- the transition state for diffusion of S into the Ir(111) surface, 1.7 S atoms/nm², between its most stable site up to 2.15 Å deep and that 2.15 to 4.3 Å deep: rev-vdW-DF2 (remark: the saddle leads to a state with a displaced host atom) height of S above the clean surface's top atoms 0.35 Å, distance from S to the nearest Ir 2.15 Å, Bader charge of S -0.21 e
- Al3Sc(111) slab with one S atom substituted at the Sc site 2.6 Å below its Al/Sc-terminated surface, S relaxes off the site: rev-vdW-DF2 height of S above the clean surface's top atoms -1.68 Å, displacement of S from the lattice site 1.34 Å, distance from S to the nearest Al 2.37 Å, distance from S to the nearest Sc 2.67 Å, Bader charge of S -1.76 e, largest displacement of a host atom 0.41 Å